{"formula": "hexagonal Ag1 Ge1 La3 S7", "sg": "P63", "case": "negative charge carriers (e⁻)", "xc": "HSE06 + spin-orbit coupling", "600 K Seebeck coefficient when doped to 1e+21 carriers per cubic centimeter [μV K⁻¹]": -61}
{"formula": "tetragonal Cd5 O1 S4", "sg": "I-4m2", "case": "p-type carriers", "xc": "HSE06 + spin-orbit coupling", "600 K Seebeck coefficient when doped to 1e+18 carriers per cubic centimeter [μV K⁻¹]": 695, "600 K Seebeck coefficient when doped to 1e+19 carriers per cubic centimeter [μV K⁻¹]": 497, "600 K Seebeck coefficient when doped to 1e+20 carriers per cubic centimeter [μV K⁻¹]": 302, "600 K Seebeck coefficient when doped to 1e+21 carriers per cubic centimeter [μV K⁻¹]": 124}
{"formula": "trigonal Cd7 Mg1 O8", "sg": "P3m1", "case": "p-type carriers", "xc": "HSE06 + spin-orbit coupling", "600 K Seebeck coefficient when doped to 1e+18 carriers per cubic centimeter [μV K⁻¹]": 734, "600 K Seebeck coefficient when doped to 1e+19 carriers per cubic centimeter [μV K⁻¹]": 535, "600 K Seebeck coefficient when doped to 1e+20 carriers per cubic centimeter [μV K⁻¹]": 339, "600 K Seebeck coefficient when doped to 1e+21 carriers per cubic centimeter [μV K⁻¹]": 157}
{"formula": "PrCuO2", "sg": "R-3m", "case": "holes", "xc": "DFT-HSE06", "600 K Seebeck coefficient when doped to 1e+18 carriers per cubic centimeter [μV K⁻¹]": 826, "600 K Seebeck coefficient when doped to 1e+19 carriers per cubic centimeter [μV K⁻¹]": 628, "600 K Seebeck coefficient when doped to 1e+20 carriers per cubic centimeter [μV K⁻¹]": 430, "600 K Seebeck coefficient when doped to 1e+21 carriers per cubic centimeter [μV K⁻¹]": 232}
{"formula": "hexagonal Au1 Ge1 La1", "sg": "P63mc", "case": "p-type carriers", "xc": "r2SCAN + spin-orbit coupling", "remark": "The undoped crystal's own electrons and holes change the coefficient by 10 μV/K or more up to 10²⁰ per cm³ at 300 K, up to 10²⁰ at 600 K and up to 10²¹ at 900 K, and the second set's often at heavier doping and lower temperature too. Those values, of which some even have their sign reversed, hang on the overlap, and on giving electrons and holes the same relaxation time. r2SCAN can close a real gap", "600 K Seebeck coefficient when doped to 1e+18 carriers per cubic centimeter [μV K⁻¹]": -8, "600 K Seebeck coefficient when doped to 1e+19 carriers per cubic centimeter [μV K⁻¹]": -8, "600 K Seebeck coefficient when doped to 1e+20 carriers per cubic centimeter [μV K⁻¹]": -5}
{"formula": "chekhovichite (Bi2Te2O5(TeO3)2)", "case": "negative charge carriers (e⁻)", "xc": "DFT-HSE06", "600 K Seebeck coefficient when doped to 1e+18 carriers per cubic centimeter [μV K⁻¹]": -672, "600 K Seebeck coefficient when doped to 1e+19 carriers per cubic centimeter [μV K⁻¹]": -474, "600 K Seebeck coefficient when doped to 1e+20 carriers per cubic centimeter [μV K⁻¹]": -278, "600 K Seebeck coefficient when doped to 1e+21 carriers per cubic centimeter [μV K⁻¹]": -97}
{"formula": "rhombohedral Ba1 Nb2 O11 P2", "sg": "R-3c", "case": "p-type carriers", "xc": "r2SCAN + spin-orbit coupling", "remark": "The holes are so heavy that they may hop rather than move in bands, which the calculation assumes", "600 K Seebeck coefficient when doped to 1e+18 carriers per cubic centimeter [μV K⁻¹]": 815, "600 K Seebeck coefficient when doped to 1e+19 carriers per cubic centimeter [μV K⁻¹]": 617, "600 K Seebeck coefficient when doped to 1e+20 carriers per cubic centimeter [μV K⁻¹]": 419, "600 K Seebeck coefficient when doped to 1e+21 carriers per cubic centimeter [μV K⁻¹]": 225}
{"formula": "orthorhombic Al1 C3 Y3", "sg": "Pmma", "case": "negative charge carriers (e⁻)", "xc": "HSE06 + spin-orbit coupling", "600 K Seebeck coefficient when doped to 1e+21 carriers per cubic centimeter [μV K⁻¹]": 1}
{"formula": "YZnGe", "sg": "P63/mmc", "case": "holes", "xc": "r2SCAN + spin-orbit coupling", "remark": "The undoped crystal's own electrons and holes change the coefficient by 10 μV/K or more up to 10²¹ per cm³ at 300 K, up to 10²¹ at 600 K and up to 10²¹ at 900 K, and the second set's often at heavier doping and lower temperature too. Those values, of which some even have their sign reversed, hang on the overlap, and on giving electrons and holes the same relaxation time. r2SCAN can close a real gap. HSE06 gives these bands no gap", "600 K Seebeck coefficient when doped to 1e+20 carriers per cubic centimeter [μV K⁻¹]": -15}
{"formula": "tetragonal Ba1 Mg2 Sn2", "sg": "P4/nmm", "case": "negative charge carriers (e⁻)", "xc": "HSE06 + spin-orbit coupling", "600 K Seebeck coefficient when doped to 1e+18 carriers per cubic centimeter [μV K⁻¹]": 3, "600 K Seebeck coefficient when doped to 1e+19 carriers per cubic centimeter [μV K⁻¹]": 3, "600 K Seebeck coefficient when doped to 1e+20 carriers per cubic centimeter [μV K⁻¹]": 3}
{"formula": "magnetoplumbite-type SrAl12O19", "case": "p-type carriers", "xc": "r2SCAN + spin-orbit coupling", "600 K Seebeck coefficient when doped to 1e+18 carriers per cubic centimeter [μV K⁻¹]": 628, "600 K Seebeck coefficient when doped to 1e+19 carriers per cubic centimeter [μV K⁻¹]": 429, "600 K Seebeck coefficient when doped to 1e+20 carriers per cubic centimeter [μV K⁻¹]": 232, "600 K Seebeck coefficient when doped to 1e+21 carriers per cubic centimeter [μV K⁻¹]": 51}
{"formula": "monoclinic Bi1 Sb1 Te3", "sg": "P2/m", "case": "p-type carriers", "xc": "r2SCAN + spin-orbit coupling", "remark": "The undoped crystal's own electrons and holes change the coefficient by 10 μV/K or more up to 10¹⁹ per cm³ at 300 K, up to 10²⁰ at 600 K and up to 10²⁰ at 900 K, and the second set's often at heavier doping and lower temperature too. Those values hang on the gap, and on giving electrons and holes the same relaxation time. r2SCAN usually makes a gap too narrow. HSE06 gives these bands a gap of 0.12 eV", "600 K Seebeck coefficient when doped to 1e+21 carriers per cubic centimeter [μV K⁻¹]": 66}